First-principles data

- beta-gallium oxide, Zr_Ga–Va_Ga complex, at Ga sites with 4 O neighbors (average 1.84 Å) and 4 O neighbors (average 1.84 Å), spin moment 2 μB in the 0 charge state and 1 μB in the -1 charge state: DD-r²SCAN (remark: it has rearranged away from the named sites; one charge is never the lowest (negative U); such barriers missed their lab check, and real ones can be far lower) Marcus capture barrier (electron capture at charge 0) 0.36 eV
- zincblende Si₀.₅Ge₀.₅, B_Ge–Va_Ge complex, chemically ordered alloy, total spin moment of 1 μ_B in the 0 charge state and 0 μ_B in the -1 charge state: HISS (remark: the same atoms are lower as another defect; the spin is unsure; a lower electronic state was found; such barriers missed their lab check, and real ones can be far lower) Marcus capture barrier (hole capture at charge -1) 0.15 eV